At the r²SCAN+U level, La8Cu7O19 in No. 15 shows a NN Cu–O separation of 1.88 Å and a NN La–O separation of 2.35 Å.
At the DFT (r2SCAN) level, Sr3Mg7Ag4 in C2/m shows a NN Mg–Ag separation of 2.80 Å and a NN Sr–Ag separation of 3.31 Å.
According to DFT (r2SCAN), magnesium hydrogen sulfate in No. 14 has a NN H–O separation of 0.99 Å, a NN S–O separation of 1.45 Å and a NN Mg–O separation of 2.05 Å.
According to r²SCAN+rVV10, RbBePuSe3 in P21/m has a NN Be–Se separation of 2.18 Å, a NN Pu–Se separation of 2.88 Å and a NN Rb–Se separation of 3.42 Å.
At the DFT (r2SCAN) level, Pt5AlSn in No. 123 shows a NN Pt–Al separation of 2.73 Å, a Pt–Pt nearest-neighbor distance of 2.73 Å and a NN Pt–Sn separation of 2.73 Å.
According to r²SCAN+U, Rb3CeF6 in No. 225 has a NN Ce–F separation of 2.28 Å and a NN Rb–F separation of 2.63 Å.
According to DFT (r2SCAN), La6OsO12 in No. 148 has a NN Os–O separation of 1.95 Å and a NN La–O separation of 2.33 Å.
At the DFT (r2SCAN) level, Ba5Sr in No. 65 shows a Ba–Ba nearest-neighbor distance of 4.30 Å and a NN Ba–Sr separation of 4.37 Å.
At the r²SCAN+rVV10 level, Cs2NiCrS4 in No. 70 shows a NN Cr–S separation of 2.13 Å, a NN Ni–S separation of 2.20 Å and a NN Cs–S separation of 3.46 Å.
According to DFT (r2SCAN), Ni3IrGe2 in Pmc21 has a NN Ni–Ge separation of 2.29 Å and a NN Ir–Ge separation of 2.48 Å.
According to r²SCAN+rVV10, Ca2NiRh in No. 160 has a NN Ni–Rh separation of 2.36 Å, a NN Ca–Ni separation of 2.97 Å and a NN Ca–Rh separation of 2.97 Å.
At the DFT (r2SCAN) level, Ba2PdAu2 in No. 12 shows a NN Pd–Au separation of 2.74 Å and a NN Ba–Pd separation of 3.25 Å.
At the DFT (r2SCAN) level, bismuth(III) sulfate in No. 14 shows a NN S–O separation of 1.47 Å and a NN Bi–O separation of 2.27 Å.
At the DFT (r2SCAN) level, Rb2LiIrH6 in No. 164 shows a NN Ir–H separation of 1.68 Å, a NN Li–H separation of 2.03 Å and a NN Rb–H separation of 2.98 Å.
According to r²SCAN+rVV10, zinc monoantimonide in No. 2 has a NN Zn–Sb separation of 2.62 Å.
At the r²SCAN+rVV10 level, K4H3Br in P-3m1 shows a NN K–H separation of 2.87 Å and a NN K–Br separation of 3.19 Å.
At the r²SCAN+rVV10 level, BaCuAs in No. 187 shows a NN Cu–As separation of 2.48 Å and a NN Ba–Cu separation of 3.39 Å.
According to DFT (r2SCAN), Ba8Ga2Ge in C2/m has a NN Ba–Ga separation of 3.34 Å and a NN Ba–Ge separation of 3.48 Å.
At the DFT (r2SCAN) level, Sc4Pd5Zn in No. 123 shows a NN Pd–Zn separation of 2.70 Å and a NN Sc–Pd separation of 2.80 Å.
At the DFT (r2SCAN) level, ZrTaSn in No. 129 shows a Ta–Ta nearest-neighbor distance of 2.83 Å, a NN Ta–Sn separation of 2.90 Å and a NN Zr–Sn separation of 2.93 Å.
At the DFT (r2SCAN) level, WCrAl in Pnma shows a NN Cr–Al separation of 2.61 Å and a NN W–Cr separation of 2.61 Å.
At the DFT (r2SCAN) level, La2Rh5Zn2In in No. 127 shows a NN Rh–Zn separation of 2.50 Å, a NN La–Zn separation of 2.81 Å and a NN Rh–In separation of 2.84 Å.
According to r²SCAN+rVV10, ordered BaTe0.5Se0.5 in No. 160 has a NN Ba–Se separation of 3.34 Å and a NN Ba–Te separation of 3.45 Å.
According to DFT (r2SCAN), ScCuGe in No. 186 has a NN Cu–Ge separation of 2.46 Å and a NN Sc–Cu separation of 2.70 Å.